Simulation summary

* an O vacancy with added H and Cl near the interface of SiO2 on Si(001) (model 2), 0.8 Å into the Si from interface 1: HISS (remark: one site in one model; shallow levels aren't counted) charge state stable for all Fermi levels in the Si band gap 0.00 e
* N dangling bond (backed by two Si) with added CH3 near the interface of Si4O5N2 on Si(001), 4.5 Å into the a-Si4O5N2 from interface 2: HSE06 (remark: one site in one model; shallow levels aren't counted; a lower structure may be missing) charge state stable for all Fermi levels in the Si band gap 0.00 e
* interstitial O near the interface of HfO2 on Si(001), 0.6 Å into the Si from interface 2, the lower (001) face of Si against HfO2, bonded to 2 Si at charge 0, bonded to 1 Hf + 1 Si at charge -2: HSE06 (remark: one site in one model; shallow levels aren't counted) charge state stable for all Fermi levels in the Si band gap 0.00 e
* interstitial H near the Si(001)/HfSiO4 interface, d = 0.2 Å into a-HfSiO4 from interface #1, Si(001) (upper face)/HfSiO4, CN = 1 (to Si) for q = +1, CN = 1 (to Si) for q = -1: HISS (remark: one site in one model; shallow levels aren't counted) charge state stable for all Fermi levels in the Si band gap 1 e